DFT results

4H-SiC covered by a-Ga₀.₉La₀.₁O₁.₂₉N₀.₁₄
functional: r2SCAN with hybrid band edges
remark: a learned potential made the glass
hole barrier from 4H-SiC into Ga₀.₉La₀.₁O₁.₂₉N₀.₁₄: 2.155 eV

TaW in contact with a-HfO₂
functional: r2SCAN with HSE06 band edges
remark: a learned potential made the glass; doubtful
hole Schottky barrier: 4.045 eV

crystalline NbTc on amorphous ZrO2 with 7 O/nm² between them
functional: r2SCAN with HSE06 band edges
remark: a learned potential made the glass; doubtful
hole Schottky barrier: 3.611 eV

crystalline Ti3ZrN4 on amorphous Al2O3 with 2 O/nm² between them
functional: r2SCAN with HSE06 band edges
remark: a learned potential made the glass; doubtful
hole Schottky barrier: 4.245 eV